Computed values

Bromine at the nitrogen position in w-aluminum nitride (net charge +2 e) was studied in PBEsol (partly with r2SCAN force constants) + T-matrix (remark: not checked against measurements; the defect's scattering is probably a little low; a weak resonance can come from the cell's size), where its phonon-scattering resonance frequency f_res equals 3.9 THz.

Within r2SCAN + T-matrix, Er on Ga's site in zinc-blende GaAs (F-43m) (neutral) (remark: not checked against measurements) is found to have a phonon-scattering resonance frequency f_res of 1.4 THz.

Within r2SCAN + T-matrix, Ir on C's site in 3C-SiC (F-43m) (charge +1) (remark: not checked against measurements; the defect's scattering is probably a little low; a weak resonance can come from the cell's size) is found to have a phonon-scattering resonance frequency f_res of 2.9 THz.

Substitutional selenium in silicon-I (net charge: +1, unpaired electrons: 1) was studied in r2SCAN + T-matrix (remark: not checked against measurements; leaves out scattering by the defect's spin or reorientation), where its phonon-scattering resonance frequency f_res equals 3.0 THz.

Within PBEsol (partly with r2SCAN force constants) + T-matrix, substitutional potassium in cubic diamond (carbon) (defect charge +1, spin magnetic moment 2 μB) (remark: not checked against measurements; leaves out scattering by the defect's spin or reorientation; from a small supercell, whose images affect the defect strongly; rough, as it relaxed to another structure than r2SCAN's; that move may be an artifact of one k-point; rough, as its distortion may be an artifact of one k-point) is found to have a phonon-scattering resonance frequency f_res of 6.0 THz.

Y on B's site in BN (F-43m) (neutral) was studied in PBEsol (partly with r2SCAN force constants) + T-matrix (remark: not checked against measurements; from a small supercell, whose images affect the defect strongly), where its phonon-scattering resonance frequency f_res equals 4.4 THz.

Within HSE06 (partly with r2SCAN force constants) + T-matrix, yttrium at the indium position in rhombohedral ZnInGaO₄ (indium gallium zinc oxide) (R3m) (ordered structure, neutral charge state) (remark: not checked against measurements; the real, disordered material conducts heat much less well) is found to have a phonon-scattering resonance frequency f_res of 2.5 THz.